First-principles data

When ilmenite-type ZnTiO3 in R-3 (temperature: 600) is calculated with r2SCAN, the r2SCAN Boltzmann-transport lattice thermal conductivity κ_l along the best-conducting direction at 600 K is 3.50 W/m·K, the directionally averaged lattice thermal conductivity κ_l at 600 K for a monoisotopic composition (Peierls–Boltzmann equation, r2SCAN) is 3.27 W/m·K, the four-phonon contribution to the total scattering rate of heat-carrying phonons at 600 K (BTE, r2SCAN) is 20.8 %, the phonon mean free path at 50% cumulative lattice thermal conductivity at 600 K (BTE, r2SCAN) is 12.1 nm, the BTE-calculated LTC along the a axis at 600 K using r2SCAN is 3.50 W/m·K and the b-axis lattice thermal conductivity at 600 K from the Boltzmann transport equation with r2SCAN is 3.50 W/m·K.
We ran r2SCAN on chalcopyrite ZnSiAs2 in I-42d (temperature: 600) and found that its r2SCAN Boltzmann-transport lattice thermal conductivity κ_l along the best-conducting direction at 600 K is 10.12 W/m·K, its directionally averaged lattice thermal conductivity κ_l at 600 K for a monoisotopic composition (Peierls–Boltzmann equation, r2SCAN) is 10.00 W/m·K, its four-phonon contribution to the total scattering rate of heat-carrying phonons at 600 K (BTE, r2SCAN) is 17.5 %, its phonon mean free path at 50% cumulative lattice thermal conductivity at 600 K (BTE, r2SCAN) is 109.2 nm, its BTE-calculated LTC along the a axis at 600 K using r2SCAN is 10.12 W/m·K and its b-axis lattice thermal conductivity at 600 K from the Boltzmann transport equation with r2SCAN is 10.12 W/m·K.